Computed values

Compound & System & Theory & Result \\
\hline
the transition state of the gas-phase ligand exchange Sc(Me-amd)3 + BH3 → ScH(Me-amd)2 + BH2N(C(CH3)(NCH3))(CH3) & singlet path, step 2 of 2; Me-amd: N,N'-dimethylacetamidinate & ωB97X-D3(BJ) & Sc-N distance (bond that the reaction breaks) 2.34 Å; Sc-N Mayer bond order (bond that the reaction breaks) 0.28; B-H distance (bond that the reaction breaks) 2.93 Å; B-H Mayer bond order (bond that the reaction breaks) 0.05; Sc-H distance (bond that the reaction forms) 1.88 Å; Sc-H Mayer bond order (bond that the reaction forms) 0.93 \\
the first transition state in the aqueous cleavage of the Sc-N bond of Sc(OH)F(H2O)-NHSc(OH)2(H2O) (a cluster model of ScN) by HF2⁻ & 3 further explicit waters, etchant at 1 mol/L, a path on which the metal first binds the new group; at this point: Sc-F forms & B3LYP-D4/C-PCM & Sc-N distance (bond to the leaving group) 2.175 Å; magnitude of the imaginary frequency 130 cm-1; Sc-F distance (forming bond) 2.770 Å; angle between the forming bond and the bond to the leaving group 73 degrees \\